r2SCAN meta-GGA gives the (001) surface of ScMnRh2 (space group P4/mmm) (ending in half a plane of Rh over ScMn) a moment within spheres of topmost atoms (Rh) of 0.29 μB and a moment within spheres of topmost atoms (Mn) of 3.90 μB.
r2SCAN meta-GGA predicts that Hf hopping between interstitial positions in bulk 2H-tungsten diselenide (space group P6_3/mmc) (charge state +2, unpaired electrons: 2) (remark: r2SCAN's barrier changed by -0.15 eV from the smaller supercell to the larger, so it may not be converged in the cell's size) has a migration barrier (within the (0 0 1) plane) of 0.96 eV and a upper bound on the migration barrier (in all three dimensions) of 3.32 eV.
HSE06 hybrid DFT predicts that a substitutional N impurity at the O site in sodium orthogermanate (space group P-1) (site 2i at 0.35 0.85 0.93) has a transition level above valence band (+1/0) of 1.21 eV, a transition level below conduction band (+1/0) of 3.45 eV, a transition level above valence band (0/-1) of 3.24 eV and a transition level below conduction band (0/-1) of 1.42 eV.
HSE06 hybrid DFT gives the C10H12CdN4O4 (01-1) surface (space group P-1) (H-terminated, with H (out of CONH), C, H, CO (out of C3O), O (out of CONH), H, Cd and N beneath, from the bulk band edges) an ionization energy of 6.31 eV.
r2SCAN meta-GGA predicts that the PtIrMnTa (001) surface (space group Pmmm) (TaIr-terminated, with MnPt beneath) has a work function of 4.84 eV.
r2SCAN with HSE06 band edges gives a substitutional Mg impurity at the La site in LaCN2Cl (space group P2_1/m) (in equilibrium with the phases into which the crystal would decompose) (remark: further charges may be stable) a formation energy with Fermi level in mid gap of 2.35 eV.
r2SCAN meta-GGA predicts that a pair of Ni_Si and Si_Ni antisite defects in NiSc3Si3 (space group C2/m) (charge: 0) has an energy to exchange two nearby atoms of 1.72 eV.
r2SCAN meta-GGA gives the Ga2InAu2 (10-11) surface (space group P6_3/mmc) (Ga-terminated, with Ga beneath) a work function of 4.20 eV.
HSE06 hybrid DFT predicts that the complex formed by a substitutional Mg impurity at the Si site and a substitutional P impurity at the Si site in α-quartz silicon dioxide (space group P3_221) (remark: the host may rearrange around Mg_Si–P_Si(+2); the host may rearrange around Mg_Si–P_Si(+1)) has a transition level above valence band (+2/+1) of 0.61 eV and a transition level below conduction band (+2/+1) of 7.17 eV.
r2SCAN meta-GGA predicts that a neutral Ga vacancy in IrGa2 (space group Cmcm) (site 8f at 0 0.44 0.61, Ga-rich) has a defect formation energy of 0.91 eV.
r2SCAN+rVV10 predicts that the Sr5BaTe6 (111) surface (space group C2/m) (Sr2Te2-terminated, with BaSrTe2 beneath, from the bulk band edges) has an electron affinity of 2.67 eV.
r2SCAN with HSE06 band edges gives F on O's site in GeTa2O6 (space group Cc) (site 4a at 0.42 0.42 0.08, in the growth that favours it most) (remark: further charges may be stable) a formation energy with Fermi level at valence band top (charge +1) of -1.23 eV and a formation energy with Fermi level at valence band top (charge 0) of 1.62 eV.
r2SCAN with HSE06 band edges gives a Te interstitial in CaTe2O5 (space group P2_1/c) a transition level above valence band (+4/+2) of 1.29 eV, a transition level below conduction band (+4/+2) of 3.43 eV, a transition level above valence band (+2/0) of 2.16 eV, a transition level below conduction band (+2/0) of 2.56 eV, a transition level above valence band (0/-1) of 2.75 eV and a transition level below conduction band (0/-1) of 1.96 eV.
r2SCAN+rVV10 with HSE06 band edges predicts that Se on Cl's site in C13H11ClCuN3 (space group Cmc21) (remark: further charges may be stable) has a transition level above valence band (0/-1) of 1.76 eV and a transition level below conduction band (0/-1) of 0.71 eV.
r2SCAN+rVV10 with HSE06 band edges predicts that a Ba monovacancy in barium diselenide (space group C2/c) (in the growth that favours it most) (remark: further charges may be stable) has a formation energy with Fermi level in mid gap of 2.00 eV.
HSE06 hybrid DFT gives the ScY2N3 (103) surface (space group Immm) (ScY2N3-terminated, with ScY2N3 beneath, from the bulk band edges) an ionization energy of 3.73 eV.
r2SCAN+rVV10 with HSE06 band edges predicts that Te vacancy in Te2SO7 (space group Pmn21) (remark: further charges may be stable; The perfect crystal gains by a distortion that a defect or a carrier set off in another calculation, so it is probably unstable at 0 K, and these numbers are for the undistorted form) has a unpaired electrons (charge 0) of 2, a unpaired electrons (charge -3) of 1 and a unpaired electrons (charge -4) of 0.00.
r2SCAN meta-GGA predicts that the ZnLa6Ge2S14 (11-20) surface (space group P3) (La-terminated, with LaS beneath, from the bulk band edges) has an ionization energy of 4.53 eV.
r2SCAN with HSE06 band edges gives an O monovacancy in gallium vanadate (space group Cmcm) (site 8f at 0 0.24 0.03, in the growth that favours it most) (remark: further charges may be stable) a formation energy with Fermi level in mid gap of 2.20 eV.
HSE06 hybrid DFT predicts that a Zn monovacancy in ZnCd4S5 (space group R3m) (remark: further charges may be stable) has a transition level above valence band (+2/0) of 0.78 eV, a transition level below conduction band (+2/0) of 1.42 eV, a transition level above valence band (0/-2) of 1.14 eV and a transition level below conduction band (0/-2) of 1.06 eV.
r2SCAN meta-GGA predicts that the SnCu4Sc (110) surface (space group F-43m) (terminated by 2 Cu, with ScCu2Sn beneath and, on the other side, ScCu2Sn-terminated, with 2 Cu beneath) has a mean surface energy of 1.21 J/m² and a mean tensile surface stress averaged over directions of 1.9 N/m.
r2SCAN meta-GGA gives a neutral Mg monovacancy in CrMg15 (space group P-6m2) (site 2h at 1/3 2/3 0.25, Mg-rich) a unrelaxed formation energy of 0.80 eV and a change of net moment of 0.1 μB.
r2SCAN meta-GGA predicts that the (10-11) surface of Fe3Rh4Zn (space group R-3m) (ending in Zn over Rh) has a work function of 4.26 eV.
r2SCAN meta-GGA predicts that the Ruddlesden-Popper RuBa2O4 (110) surface (terminated by a half-occupied layer of O, with Ba2RuO2 beneath) has an outer atoms move out from slab middle (O) of -0.18 Å.
r2SCAN meta-GGA gives the Mo6DyS8 Chevrel phase (10-11) surface (terminated by a half-occupied layer of Dy, with S beneath) a work function of 4.81 eV.
r2SCAN+rVV10 with HSE06 band edges predicts that a substitutional Cl impurity at the O site in vanadium oxyphosphate (space group P4/n) (site 2c at 0.25 0.25 0.75) (remark: further charges may be stable) has a unpaired electrons (charge +1) of 0.00 and a unpaired electrons (charge 0) of 1.
HSE06 hybrid DFT gives a N monovacancy in Al2GaN3 (space group Cm) (site 2a at 0.85 0 0.82) (remark: further charges may be stable) a transition level above valence band (+3/+1) of 0.62 eV, a transition level below conduction band (+3/+1) of 4.07 eV, a transition level above valence band (+1/0) of 3.63 eV, a transition level below conduction band (+1/0) of 1.05 eV, a transition level above valence band (0/-1) of 3.88 eV and a transition level below conduction band (0/-1) of 0.80 eV.
r2SCAN+rVV10 with HSE06 band edges gives a substitutional Cr impurity at the In site in InAgGeTe4 (space group I-4) a unpaired electrons (charge +1) of 2, a unpaired electrons (charge 0) of 3, a unpaired electrons (charge -1) of 4 and a unpaired electrons (charge -2) of 5.
r2SCAN meta-GGA gives a random alloy of Gd3Bi0.75Sb0.25O3 (space group C2/m) a volume of 19.5 Å³/atom.
r2SCAN meta-GGA gives the alpha-Gd2NCl3 (110) surface (terminated by a half-occupied layer of Cl, with Cl, pattern: 1 of 2 that end so beneath, from the bulk band edges) an ionization energy of 6.44 eV.
r2SCAN meta-GGA gives the Pt2ScSi (001) surface (space group Cmcm) (terminated by a half-occupied layer of ScSi, with Pt beneath) a work function of 3.57 eV.
r2SCAN with HSE06 band edges predicts that an O interstitial in V3IrO9 (space group C2/c) (in the growth that favours it most) (remark: further charges may be stable) has a formation energy with Fermi level in mid gap of 1.09 eV.